Computed values

DFT (r2SCAN) gives PrAu3Al7 in R-3c, No. 167 a Drude plasma frequency in the a direction of 4.1 eV and a Drude plasma energy ħω_p in the c direction of 2.3 eV.
DFT (r2SCAN) predicts that YZnSn in P63/mmc, No. 194 has a Drude plasma frequency in the a direction of 2.4 eV and a Drude plasma energy ħω_p in the c direction of 1.6 eV.
DFT (PBEsol) predicts that CrCoPt2 in P4/mmm, No. 123 has an ωp for majority-spin electrons of 5.2 eV, a majority-spin density of states at the Fermi level of 0.89 per eV per atom, an EPC constant λ (majority spin) of 0.41, a majority-spin transport electron-phonon coupling constant of 0.47, a ħω_p (minority spin) of 2.1 eV and a minority-spin density of states at the Fermi level of 0.045 per eV per atom.
DFT (r2SCAN) predicts that NiPt3Si4 in P21/m has a plasma energy ħω_p of 4.4 eV, a root-mean-square Fermi velocity of 0.66 ×10⁶ m/s, a DOS at EF summed over both spin channels of 0.25 per eV per atom, an Eliashberg coupling constant λ of 0.36, a λtr of 0.40 and a phonon energy at which the cumulative transport electron-phonon coupling reaches half its total of 13 meV.
DFT (r2SCAN) gives LaRuGe3 in I4mm, No. 107 a plasma energy ħω_p of 4.0 eV, a root-mean-square Fermi velocity of 0.55 ×10⁶ m/s, a DOS at EF summed over both spin channels of 0.39 per eV per atom, an Eliashberg coupling constant λ of 0.37, a λtr of 0.38 and a phonon energy at which the cumulative transport electron-phonon coupling reaches half its total of 15 meV.
DFT (r2SCAN) predicts that Hf2TlC MAX phase has a Drude plasma frequency in the a direction of 5.0 eV and a Drude plasma energy ħω_p in the c direction of 1.9 eV.
DFT (r2SCAN) predicts that LaNi4Si in Cmmm, No. 65 has a plasma energy ħω_p of 3.9 eV, a root-mean-square Fermi velocity of 0.35 ×10⁶ m/s, a DOS at EF summed over both spin channels of 0.67 per eV per atom, an Eliashberg coupling constant λ of 0.35, a λtr of 0.37 and a phonon energy at which the cumulative transport electron-phonon coupling reaches half its total of 18 meV.
DFT (r2SCAN) predicts that Pd3Se4 in Fd-3m has a plasma energy ħω_p of 2.8 eV, a root-mean-square Fermi velocity of 0.37 ×10⁶ m/s, a DOS at EF summed over both spin channels of 0.46 per eV per atom, an Eliashberg coupling constant λ of 0.40, a λtr of 0.39 and a phonon energy at which the cumulative transport electron-phonon coupling reaches half its total of 13 meV.
DFT (r2SCAN) gives SrPtAs in P63/mmc, No. 194 a plasma energy ħω_p of 4.8 eV, a root-mean-square Fermi velocity of 0.57 ×10⁶ m/s, a DOS at EF summed over both spin channels of 0.64 per eV per atom, an Eliashberg coupling constant λ of 0.80, a λtr of 0.97 and a phonon energy at which the cumulative transport electron-phonon coupling reaches half its total of 8.6 meV.
PBEsol with spin–orbit coupling predicts that Ir2HfAl in I4/mmm, No. 139 has a plasma energy ħω_p of 5.1 eV, a root-mean-square Fermi velocity of 0.85 ×10⁶ m/s, an electron–phonon coupling-weighted log-average phonon energy ħω_log of 11 meV, an α²F(ω)/ω-weighted RMS phonon energy of 16 meV, a product λ⟨ω²⟩ of electron-phonon coupling strength and mean-square phonon energy of 64 meV² and a phonon energy at which the cumulative electron-phonon coupling λ(ω) reaches half its total of 10 meV.
DFT (r2SCAN) predicts that LuNi2Ge2 in I4/mmm has a plasma energy ħω_p of 5.0 eV, a root-mean-square Fermi velocity of 0.51 ×10⁶ m/s, a DOS at EF summed over both spin channels of 0.58 per eV per atom, an Eliashberg coupling constant λ of 0.47, a λtr of 0.52 and a phonon energy at which the cumulative transport electron-phonon coupling reaches half its total of 10 meV.
DFT (r2SCAN) predicts that Sc2SbSe in Pmmn, No. 59 has a plasma energy ħω_p of 3.3 eV, a root-mean-square Fermi velocity of 0.47 ×10⁶ m/s, an electron–phonon coupling-weighted log-average phonon energy ħω_log of 20 meV, an α²F(ω)/ω-weighted RMS phonon energy of 22 meV, a product λ⟨ω²⟩ of electron-phonon coupling strength and mean-square phonon energy of 100 meV² and a phonon energy at which the cumulative electron-phonon coupling λ(ω) reaches half its total of 24 meV.
DFT (r2SCAN) gives CuAl2-type Ta2Ni in I4/mcm, No. 140 a plasma energy ħω_p of 4.0 eV, a root-mean-square Fermi velocity of 0.34 ×10⁶ m/s, an electron–phonon coupling-weighted log-average phonon energy ħω_log of 14 meV, an α²F(ω)/ω-weighted RMS phonon energy of 17 meV, a product λ⟨ω²⟩ of electron-phonon coupling strength and mean-square phonon energy of 160 meV² and a phonon energy at which the cumulative electron-phonon coupling λ(ω) reaches half its total of 14 meV.
DFT (r2SCAN) gives Rh5Ga6 in Immm, No. 71 a Drude plasma frequency in the a direction of 5.5 eV, a b-axis plasma energy of 3.3 eV and a Drude plasma energy ħω_p in the c direction of 3.6 eV.
DFT (r2SCAN) gives LaNiP in P63/mmc, No. 194 a plasma energy ħω_p of 2.4 eV, a root-mean-square Fermi velocity of 0.29 ×10⁶ m/s, an electron–phonon coupling-weighted log-average phonon energy ħω_log of 16 meV, an α²F(ω)/ω-weighted RMS phonon energy of 20 meV, a product λ⟨ω²⟩ of electron-phonon coupling strength and mean-square phonon energy of 140 meV² and a phonon energy at which the cumulative electron-phonon coupling λ(ω) reaches half its total of 15 meV.
DFT (r2SCAN) predicts that B33 ZrNi has a Drude plasma frequency in the a direction of 4.2 eV, a b-axis plasma energy of 3.5 eV and a Drude plasma energy ħω_p in the c direction of 3.3 eV.